Computed values

* CsEuZnSe3 [Cmcm, No. 63]: r2SCAN+rVV10 maximum spin moment within an atomic sphere 6.42 μ_B, energy change from the most favourable altermagnetic order to the most favourable competing order -9.6 meV per magnetic atom
* Ce4GePo3 [I4/mmm, No. 139]: r2SCAN+rVV10 cell volume per atom 33.9 Å³/atom
* RbAuSe2 [Cmcm]: r2SCAN+rVV10 E_above_hull 77 meV per atom, cohesion energy 3.13 eV atom⁻¹, ρ 4.92 g/cm^3, E_form (SOC) -0.621 eV atom⁻¹
* BaRh2In [P6_3/mmc, No. 194]: DFT-r2SCAN Im ε_inter at ħω = 0.5 eV 23, Im ε_inter at ħω = 0.75 eV 26, Im ε_inter at ħω = 1 eV 22, Im ε_inter at ħω = 1.25 eV 19, Im ε_inter at ħω = 1.5 eV 12, Im ε_inter at ħω = 2 eV 13